First-principles data

Within PET-MAD-S 1.6 (machine-learned potential), MgK2ZnH5F in I4mm (remark: doubtful: the cell and its end members may not have kept one structure) is found to have an energy of mixing from MgK2ZnF6 and MgK2ZnH6 in the Fm-3m structure of -10.65 meV/atom.